Simulation summary

formula; symmetry; measured; functional; result
Ge3 La8 S1 Te4; R-3m; -; r²SCAN+rVV10; "optical absorption per unit volume of a small spherical particle in water between 400 and 700 nm 13 μm²/μm³; optical absorption per unit volume of a small spherical particle in water between 700 and 1350 nm 6.5 μm²/μm³"
PbNiPuO6; P-31c; -; HSE06; calculated Eg (direct) 1.05 eV
Ba1 H8 Na2 Pt1; P-3m1; -; r2SCAN; volume 13.1 Å³ per atom
Ca2CmNbO6; Pc; -; r2SCAN; "effective electron mass in the b direction 2.2 m0; me* along a 2.9 m0; conduction-band effective mass normal to the (001) plane 6.0 m0"
Ca1 Ce1 Cl6 In1; P-31c; -; r²SCAN+U; volume 33.4 Å³ per atom
La1 O8 S2 Tl1; R-3m; -; r²SCAN+SOC; "hole-band spin splitting 0.00 meV; linear-in-k valence-band spin-splitting parameter 0.00 eV Å; spin splitting of the conduction band 0.00 meV; SOC-induced spin-splitting parameter α (conduction band) 0.00 eV Å"
Mg3 Sc2 Zn2; Cmmm; -; r2SCAN; average spin moment per Sc atom including induced moments 0.53 μ_B
F6 Ru1 Ti1; R-3; -; r²SCAN+U; "basal-plane hole effective mass 9.3 m0; hole effective mass along [001] 4.2 m0"
Mn1 Ni2 Pd9; P4/mmm; -; r²SCAN+SOC; "magnetic anisotropy constant K -0.28 MJ/m³; magnetic anisotropy energy (MAE) -0.10 meV per magnetic atom; spin magnetization μ₀M 0.61 T"
Ge; P4_2/mnm; Ge (Fd-3m): hole mass 0.28 m_e (298 K); r2SCAN; "electron DOS mass mde 0.46 m0; 300 K effective density of conduction-band states NC 7.8e+18 cm^-3; energy separation between the two lowest conduction bands 0.00 eV; mh* 0.51 m0; DOS effective mass m*_DOS (holes) 1.8 m0; effective density of states in the valence band at 300 K 6e+19 cm^-3"
At1 H4 Rb5; C2/m; -; r²SCAN+rVV10; "energy above the convex hull 47 meV atom⁻¹; calculated density 3.28 g cm⁻³; formation energy with SOC -0.457 eV atom⁻¹"
CuH10C10P2O2I; C2; -; r²SCAN+rVV10; "me* (19° from c*) 3.3 m0; effective electron mass in the b direction 3.6 m0; electron effective mass me* at 19° from a 7.1 m0"
Mg5 Ti1 Zn6; Cmmm; -; r2SCAN; "Fermi-level DOS projected onto Ti 3d orbitals (per eV per Ti atom) 1.71; Fermi-level DOS projected onto Zn 3d orbitals (per eV per Zn atom) 0.007"
Cl5 Ge2 K1; I4/mcm; -; r²SCAN+SOC; "hole-band spin splitting 0.00 meV; linear-in-k valence-band spin-splitting parameter 0.00 eV Å; spin splitting of the conduction band 0.00 meV; SOC-induced spin-splitting parameter α (conduction band) 0.00 eV Å"
Ga8 Ru1 Sc2; P4/mmm; -; r2SCAN; calculated E_gap 0.00 eV
Bi1 I3 Pb6 Sb2; C2/m; -; r²SCAN+rVV10; "minimum Pb–Sb interatomic distance 3.12 Å; minimum Pb–Bi interatomic distance 3.18 Å; minimum Pb–I interatomic distance 3.44 Å"